Computed values

compound  case  method  remark  result
wurtzite GaN with Sb on 8.33% of the cation sites  stress-free, one quasi-random Ga44Sb4N48 cell, single domain  DFT-LDA  not checked against measurements  elastic tensor component C11 304 GPa; elastic tensor component C12 119 GPa; elastic tensor component C13 104 GPa; elastic tensor component C33 356 GPa; elastic tensor component C44 85 GPa
Hf₀.₅Zr₀.₅O₂ (polar orthorhombic Pca2₁) doped with Sc on 18.8% of the cation sublattice and charge-balanced by vacancies on 4.69% of O sites  stress-free, one Hf₁₃Zr₁₃Sc₆O₆₁ SQS, monodomain, 1 = long axis, 3 = polarization direction with fluorite as the nonpolar reference  DFT (PBEsol)  not checked against measurements; the polar phase is strongly distorted; a more distorted form of the stress-free polar phase is lower  elastic tensor component C11 323 GPa; elastic tensor component C22 389 GPa; elastic tensor component C33 398 GPa; elastic tensor component C23 130 GPa; elastic tensor component C13 104 GPa; elastic tensor component C12 131 GPa
polar orthorhombic (Pca21) Hf0.5Zr0.5O2 with Mn on 9.38% of the cation sites and compensating vacancies on 4.69% of the O sites  stress-free, one quasi-random Zr15Hf14Mn3O61 cell, single domain, axis 1 the long one and 3 along the polarization as counted from fluorite  HSE06 hybrid DFT  not checked against measurements  elastic tensor component C11 311 GPa; elastic tensor component C22 367 GPa; elastic tensor component C33 368 GPa; elastic tensor component C23 122 GPa; elastic tensor component C13 100 GPa; elastic tensor component C12 128 GPa
Y-substituted wurtzite Ga₀.₇₅Sc₀.₂₅N (12.5% cation-site substitution)  zero stress, one Ga₃₀Sc₁₂Y₆N₄₈ special quasirandom structure (SQS), single-domain  HSE06 hybrid DFT  not checked against measurements  elastic tensor component C11 263 GPa; elastic tensor component C12 139 GPa; elastic tensor component C13 120 GPa; elastic tensor component C33 201 GPa; elastic tensor component C44 79 GPa